First-principles data

Calculations on MgZn2Be3As3H3 (R3, #146) with HSE06 (remark: doubtful: the cell and its end members may not have kept one structure) yield an excess enthalpy over a mechanical mixture of P3m1 MgBeAsH and P3m1 ZnBeAsH of -1.977 meV per atom.